crystal; space group; case; method; result
rutile TiO2; P42/mnm; +2% uniaxial strain along [100]; PET-OMat-S (machine-learned potential); "E_strain 2.073 meV/atom; uniaxial stress (+ tensile, − compressive) 3.282 GPa"
BaCo2As2; I4/mmm; +4.5% biaxial strain in the (001) plane; MACE-MPA-0 (machine-learned potential); "E_strain 18.17 meV/atom; mean in-plane stress σ∥ (positive = tensile) 3.041 GPa"